Computed values

r²SCAN gives tetragonal BaU$_{2}$S$_{5}$ (I4/mcm, No. 140) a formation energy from the elements of -2.0 eV/atom.
MS2 predicts that Ru3Sn7 (Im-3m) has a formation energy from the elements of -0.3 eV/atom.
r²SCAN+U gives trigonal AgCuCoF$_{6}$ (P$\bar{3}$1c, No. 163) a formation energy from the elements of -1.8 eV/atom.
r²SCAN+U gives monoclinic Cu$_{3}$TiO$_{4}$ (C2/m, No. 12) a formation energy from the elements of -1.6 eV/atom.
r²SCAN gives tetragonal RaFeCm$_{2}$S$_{5}$ (I4cm, No. 108) a formation energy from the elements of -1.9 eV/atom.
r²SCAN0 predicts that CsCl-type ErAu has a formation energy from the elements of -0.9 eV/atom.
r²SCANh gives cubic Laves phase HfV$_{2}$ a formation energy from the elements of -0.1 eV/atom.
r²SCAN predicts that a random alloy of Al0.733Co0.267P (F-43m) has a formation energy from the elements of -0.5 eV/atom.